DD-PBE0 on HSE06 geometries run on wurtzite GaN [P63mc], Fe on Ga's site next to Zn on Ga's site, charge -1, spin 5/2, about Cs symmetry, nucleus: Ga with 4 N at 1.91 to 1.96 Å, 3.16 Å from the atom with the most spin, mean of 2 alike finished: quadrupole coupling eQVzz/h of ⁶⁹Ga = -9.73 MHz, net spin on the atom (in its Voronoi cell) = 0.014 electrons